* BaIrCu in C2/m, (100) surface, 10.6 Å film: PET-OMat-S (machine-learned potential) surface formation energy 0.51 J m⁻²
* Al8As3Sb5 in Pm, P substituting for Sb (site 2 of 4), 1 in 20: LDA (remark: doubtful: it includes the strain energy of another functional's geometry) energy of substitution -0.64 eV
* InAlS₂ (100) surface in #140, 7.8 Å thin film: HSE06 calculated bandgap energy 0.50 eV
* Cu₂HfSe₃ in #11: vdW-DF-C09 (remark: doubtful: it includes the strain energy of another functional's geometry) ΔEf -0.65 eV atom⁻¹
* Ta3W3Si2Ge in P-62m: r2SCAN-L average DOS within approximately ±0.4 eV of the Fermi level 0.379 states/eV per atom, formation energy referenced to the P6̄2m phases of TaWSi and TaWGe 52.11 meV per atom
* γ-InSe in R3m, Au substituting for In (site 2 of 2), 1 in 14: HSE06 (remark: doubtful: it includes the strain energy of another functional's geometry) energy of substitution 2.08 eV
* Ba3CaMg4Bi8 in I4mm: LDA (remark: doubtful: it includes the strain energy of another functional's geometry) formation energy referenced to the P4/nmm phases of BaMgBi₂ and CaMgBi₂ 9.106 meV per atom
* MoMnFeAl (110) surface in #216, 8.2 Å thin film: r2SCAN (remark: doubtful) average DOS within approximately ±0.2 eV of the Fermi level 0.665 states/eV per atom, spin polarization near the Fermi level -4.94 %, maximum atom-resolved spin moment 3.580 μB
* Hg₂ZnTe₃ (112̄0) surface in #156, 9.0 Å thin film: r2SCAN average nearest-neighbor distance 2.694 Å, z_max − z_min of the slab's atomic positions 7.559 Å, minimum nearest-neighbour distance 2.600 Å
* palladium ditelluride (PdTe₂) in #164: r2SCAN unit-cell parameter a 4.072 Å, cell parameter along the c axis 5.222 Å [experimental value: a = 4.035, c = 5.129 Å (Cd(OH)2 (C6) type, single crystal, X-ray diffraction)]
* Sr₂OTe in #63: SevenNet-l3i5 (machine-learned potential) volume per atom 29.0 Å^3/atom
* SrRuPb₂O₆ in #14: mBEEF average DOS within approximately ±0.4 eV of the Fermi level 0.213 states/eV per atom, spin polarization near the Fermi level 66.28 %, maximum atom-resolved spin moment 1.604 μB